DFT results

tetragonal Ir<sub>6</sub>FeW in P4/mmm, Pt<sub>Ir</sub> defect (site 2 of 2), sublattice concentration 1/24 / PBEsol+DMFT / largest lasting moment of a d shell in the paramagnet 2.498 μB / largest instantaneous moment of a d shell 2.762 μB
orthorhombic VMg<sub>2</sub>O<sub>3</sub> in Immm / PBEsol+DMFT / largest lasting moment of a d shell in the paramagnet 2.907 μB / largest instantaneous moment of a d shell 2.983 μB
AlB2-type titanium diboride / PBEsol+DMFT / largest lasting moment of a d shell in the paramagnet 0.000 μB / largest instantaneous moment of a d shell 1.552 μB
wolframite-type MgMoO4 in P2/c, Si substituting for Mg, 12.5% Si / PBEsol+DMFT / largest lasting moment of a d shell in the paramagnet 0.814 μB / largest instantaneous moment of a d shell 1.642 μB
K2NiF4-type dicalcium silicate, Pd<sub>Ca</sub> defect, Pd doping level: 10% / PBEsol+DMFT / largest lasting moment of a d shell in the paramagnet 1.719 μB / largest instantaneous moment of a d shell 1.786 μB
rhombohedral Cr<sub>2</sub>C (dichromium carbide) in R-3m, P<sub>C</sub> defect, P doping level: 25% / PBEsol+DMFT / largest lasting moment of a d shell in the paramagnet 0.384 μB / largest instantaneous moment of a d shell 2.013 μB
tetragonal AlGa<sub>4</sub>Fe in I4/mcm / PBEsol+DMFT / largest lasting moment of a d shell in the paramagnet 0.565 μB / largest instantaneous moment of a d shell 1.759 μB / mass enhancement of the quasiparticles 1.469
tetragonal Fe<sub>2</sub>Ba<sub>2</sub>OSe<sub>2</sub>F<sub>2</sub> in I4/mmm / PBEsol+DMFT / largest lasting moment of a d shell in the paramagnet 3.798 μB / largest instantaneous moment of a d shell 3.828 μB
rhombohedral Ge<sub>2</sub>MnSe<sub>4</sub> in R-3m, Al<sub>Mn</sub> defect, sublattice concentration 1/4 / PBEsol+DMFT / largest lasting moment of a d shell in the paramagnet 3.800 μB / largest instantaneous moment of a d shell 3.940 μB
cubic SnAgPd<sub>2</sub> in Fm-3m / PBEsol+DMFT / largest lasting moment of a d shell in the paramagnet 0.019 μB / largest instantaneous moment of a d shell 0.652 μB / mass enhancement of the quasiparticles 1.015
Ag2CuAlSe4 in I-4, neutral Ag vacancy (site 1 of 2), 32-atom cell / PBEsol+DMFT / largest lasting moment of a d shell in the paramagnet 0.030 μB / largest instantaneous moment of a d shell 0.451 μB
trigonal NiFeTe in P-3m1, isolated sheet, 1 layer thick / PBEsol+DMFT / largest lasting moment of a d shell in the paramagnet 2.370 μB / largest instantaneous moment of a d shell 2.637 μB
gamma2-Al<sub>8</sub>Cr<sub>5</sub>, Ga<sub>Al</sub> defect (next to 9 Al and 3 Cr), sublattice concentration 1/16 / PBEsol+DMFT / largest lasting moment of a d shell in the paramagnet 1.030 μB / largest instantaneous moment of a d shell 2.257 μB
(001)-oriented tetragonal Pt<sub>2</sub>Fe surface in I4<sub>1</sub>/amd, 11.5 Å thick film / PBEsol+DMFT / largest lasting moment of a d shell in the paramagnet 3.000 μB / largest instantaneous moment of a d shell 3.112 μB
rhombohedral In<sub>4</sub>SnMnS<sub>8</sub> in R3m, neutral Sn<sub>S</sub> defect (next to 3 In and 1 Sn), 28-atom simulation cell / PBEsol+DMFT (remark: not the ground state) / largest lasting moment of a d shell in the paramagnet 4.184 μB / largest instantaneous moment of a d shell 4.260 μB
Fe4Pt3Pd2 in C2/m, (001) surface, 7.7 Å film / PBEsol+DMFT / largest lasting moment of a d shell in the paramagnet 2.992 μB / largest instantaneous moment of a d shell 3.104 μB
cubic NbO (niobium monoxide) in Pm-3m / PBEsol+DMFT / largest lasting moment of a d shell in the paramagnet 0.096 μB / largest instantaneous moment of a d shell 1.580 μB
orthorhombic NiSrBaO<sub>4</sub> in Cmcm / PBEsol+DMFT / largest lasting moment of a d shell in the paramagnet 0.118 μB / largest instantaneous moment of a d shell 1.217 μB
Ti3IrCo2 in P-3m1 / PBEsol+DMFT / largest lasting moment of a d shell in the paramagnet 0.792 μB / largest instantaneous moment of a d shell 1.619 μB / mass enhancement of the quasiparticles 1.885
ilmenite-type zinc metastannate in R-3, Co<sub>Zn</sub> defect, Co doping level: 12.5% / PBEsol+DMFT / largest lasting moment of a d shell in the paramagnet 2.888 μB / largest instantaneous moment of a d shell 2.909 μB
orthorhombic FeTi<sub>3</sub>N in Cmcm, P<sub>N</sub> defect, sublattice concentration 1/6 / PBEsol+DMFT / largest lasting moment of a d shell in the paramagnet 0.286 μB / largest instantaneous moment of a d shell 1.814 μB
D022 vanadium trialuminide / PBEsol+DMFT / largest lasting moment of a d shell in the paramagnet 0.163 μB / largest instantaneous moment of a d shell 1.845 μB
trigonal CuAg<sub>2</sub>Co<sub>5</sub> in P3m1, Cd<sub>Ag</sub> defect (next to 6 Ag and 6 Co), Cd doping level: 25% / PBEsol+DMFT / largest lasting moment of a d shell in the paramagnet 1.397 μB / largest instantaneous moment of a d shell 1.791 μB
D022 niobium trialuminide in I4/mmm / PBEsol+DMFT / largest lasting moment of a d shell in the paramagnet 0.075 μB / largest instantaneous moment of a d shell 1.699 μB / mass enhancement of the quasiparticles 1.085